Crystal	Symmetry	Case	Method	Remark	Result
Sn5SSe2Te2	R3m	-	r2SCAN meta-GGA	doubtful: the gap is so narrow that the bands may be inverted	electron effective mass 0.17 m_e
C2Ta3	R-3c, no. 167	-	r2SCAN meta-GGA	-	density 14.72 g/cm³; mean distance to the nearest neighbour 2.161 Å; lattice constant a 5.448 Å; lattice constant c 14.92 Å; mean distance from the Ta site to its 4 nearest neighbours 2.196 Å
AgAuLaPt	R3m, no. 160	-	revTPSS	-	volume 22 Å³/atom
HgNa2Se2	I4/mmm, no. 139	(001) biaxial strain, ε = -1.6%	GW (G0W0 from r2SCAN)	-	calculated band gap 2.7 eV
Ca2LaRhSr	P4/mmm, no. 123	-	r2SCAN meta-GGA	-	resistivity times mean free path, ρλ (along c) 22.96 10⁻¹⁶ Ω m²
InSY2	R-3m, no. 166	-	SOGGA	-	calculated band gap 0.0 eV
GaH4Rb	F-43m, no. 216	-	GGA-PBEsol	-	volume 17 Å³/atom
Ag2In4Y	P4/mmm, no. 123	-	r2SCAN+rVV10	-	formation energy -0.3 eV/atom
CaF6Si	Fm-3m, no. 225	-	r2SCAN+D4	-	calculated band gap 8.4 eV
Al4As4SZn	R3m, no. 160	under biaxial strain of +2.4% in the (0001) plane, other dimensions fixed	AM05	-	energy relative to the unstrained cell 12.85 meV/atom; mean in-plane stress, positive in tension 3.708 GPa
HI2Rb	I4/mcm, no. 140	-	HSE06+BSE	-	binding energy of the lowest direct exciton 0.743 eV; energy of the lowest bright exciton 4.095 eV; refractive index at 589 nm with excitons 2.120
Cu2GaS4Sc	I-42m, no. 121	-	DFT-LDA	-	formation energy -1.0 eV/atom
Sn3Pb2Si3	Amm2	at 2 GPa	DFT-LDA	without LO-TO splitting	highest zone-center phonon 418 cm-1
Nb2TaTi	Fm-3m, no. 225	-	PET-OMAD-S (machine-learned potential)	-	shear modulus (Hill average) 19.11 GPa; Young's modulus (Hill average) 54.81 GPa; elastic constant C11 170.1 GPa; elastic constant C12 124.0 GPa; elastic constant C44 16.86 GPa; Poisson's ratio (Hill average) 0.434
AuCrO2	Cmcm, no. 63	-	r2SCAN meta-GGA	-	magnetic moment 0.0 μB/atom
AsTe2	P-3m1, no. 164	-	GGA-PBEsol	-	calculated band gap 0.0 eV